Computed values

Compound	Symmetry	System	Functional	Remark	Result
InBNSb	P3m1, no. 156	+0.75% (11-20) biaxial strain	PBEsol	-	density of states at the Fermi level 0.168 states/eV per atom; strain energy 1.232 meV per atom; mean in-plane stress (negative in compression) 1.543 GPa
CrReO6	P4/mmm, no. 123	at 5 GPa	r²SCAN	-	density of states at the Fermi level 0.280 states/eV per atom
PtCo3GeSi3	Pm, no. 6	-	r²SCAN	-	density of states at the Fermi level 0.261 states/eV per atom
BaMnPbBi	Imm2	-	r²SCAN	-	density of states at the Fermi level 0.581 states/eV per atom; spin polarization near the Fermi level -7.96 %; largest on-site spin moment 4.235 μB
LaPrCF	R3m, no. 160	-	rSCAN	-	density of states at the Fermi level 0.439 states/eV per atom; Fermi velocity averaged over the Fermi surface 4.557 10⁵ m/s; spin polarization near the Fermi level 19.30 %; largest on-site spin moment 1.870 μB
GeSiC	P3m1	-	PBEsol	-	density of states at the Fermi level 0.211 states/eV per atom
Fe2Cu2InAl	P-6m2	-	PBEsol	-	density of states at the Fermi level 0.996 states/eV per atom; spin polarization near the Fermi level -64.57 %; largest on-site spin moment 2.370 μB
TiZrGe2	P-6m2, no. 187	-	LDA	-	density of states at the Fermi level 0.918 states/eV per atom; Fermi velocity averaged over the Fermi surface 3.491 10⁵ m/s
CuCoPtNi	Pmmm, no. 47	-0.75% (100) biaxial strain	PBEsol	-	density of states at the Fermi level 1.314 states/eV per atom; Fermi velocity averaged over the Fermi surface 2.633 10⁵ m/s; spin polarization near the Fermi level -61.18 %; largest on-site spin moment 1.718 μB
MgCuO2	P-6m2, no. 187	-	AM05	-	density of states at the Fermi level 0.470 states/eV per atom; Fermi velocity averaged over the Fermi surface 2.834 10⁵ m/s; spin polarization near the Fermi level 19.21 %; largest on-site spin moment 0.214 μB
TaMoC2	R-3m	+2.4% biaxial strain in the (10-10) plane	r²SCAN	-	density of states at the Fermi level 0.431 states/eV per atom; Fermi velocity averaged over the Fermi surface 6.274 10⁵ m/s
Mo2GeSn	P-6m2	at 4 GPa	revTPSS	doubtful	density of states at the Fermi level 0.830 states/eV per atom; Fermi velocity averaged over the Fermi surface 2.533 10⁵ m/s
TiMoTe4	P-6m2, no. 187	at 6 GPa	LDA+SOC	-	density of states at the Fermi level 0.384 states/eV per atom
MnPdPtNi	Pmmm	at 8 GPa	LDA	-	density of states at the Fermi level 1.021 states/eV per atom; Fermi velocity averaged over the Fermi surface 2.968 10⁵ m/s; spin polarization near the Fermi level 8.10 %; largest on-site spin moment 3.395 μB
Si4Ge3C	P-43m, no. 215	uniaxial strain ε = -0.5% along [111]	MS2	-	density of states at the Fermi level 0.029 states/eV per atom
AlGa3N2P2	P3m1, no. 156	-	LDA	-	density of states at the Fermi level 0.108 states/eV per atom